At the r2SCAN shifted to the HSE06 gap level, Ag2CdGeS4 in I-42m, No. 121 shows a RI (long-wavelength limit) of 2.47, an ε∞ of 6.11, an index of refraction n for 589 nm light of 2.70, a static electronic birefringence of 0.078, an optical anisotropy Δn (589 nm) of 0.256 and a photon energy at which the direct absorption coefficient reaches 1 μm⁻¹ of 1.68 eV.
According to r2SCAN+U, CuCoAs2O7 in P1, No. 1 (remark: Some of its fitted couplings may be false, so none of these values can be relied on) has an AFM ordering temperature (TN) of 46 K, a magnetic transition temperature from mean-field theory (MFT) of 74 K, a ΘCW of -54 K, a bandwidth of the spin-wave dispersion of 46 meV, a maximum spin-wave velocity of 6.0 km/s and a velocity of the slowest spin waves of 2.8 km/s.
According to r2SCAN+U, calcium manganese oxide (Ca5MnO6) in C2/m, No. 12 has an average spin moment ms per Mn site including the moments it induces of 5 μ_B.
At the r2SCAN level, Pd6Bi2P in Fm-3m shows a CIELAB lightness L* of 82, a CIELAB red-green coordinate a* of 0.00, a b* coordinate in CIELAB colour space of 0.00 and a metric chroma C*ab of 1.
At the r2SCAN level, calcium platinum germanide (Ca2Pt6Ge3) in P-62m, No. 189 shows a ħω_p of 3.33 eV, a root-mean-square Fermi velocity of 4.38 ×10⁵ m/s, a product of resistivity and mean free path of 21.0 ×10⁻¹⁶ Ω m², an ωp,min of 2.96 eV, a largest intraband plasma frequency of 3.97 eV and a product of resistivity and electron mean free path along the most favourable axis of 14.9 ×10⁻¹⁶ Ω m².
At the r2SCAN level, yttrium nickel boride (YNi12B6) in Cmc21, No. 36 shows a number of 4d electrons per yttrium atom in filled states of 1.9, a mean energy of the filled yttrium 4d states measured from the Fermi level of -3.01 eV, a number of 3d electrons per nickel atom in filled states of 8.8, a mean energy of the filled nickel 3d states measured from the Fermi level of -2.44 eV, a number of 2p electrons per boron atom in filled states of 2.8 and a mean energy of the filled boron 2p states measured from the Fermi level of -4.63 eV.
At the r2SCAN level, chromium manganese aluminum boride (CrMn2AlB4) in Pmmm, No. 47 shows a mean atomic volume of 9.0 Å3/atom.
At the r2SCAN+U shifted to the HSE06 gap level, AlCrF6 in R-3 shows a photon energy at which the direct absorption coefficient reaches 1 μm⁻¹ of 5.84 eV, a calculated absorption edge offset above Eg of 0.22 eV, a photon energy at which the direct absorption coefficient reaches 10 μm⁻¹ of 8.13 eV, a direct contribution to the absorption coefficient at 589 nm of 0.00 per μm and an ideal solar conversion efficiency of a 0.5 micron thick PV cell without phonon-assisted absorption of 0.0 %.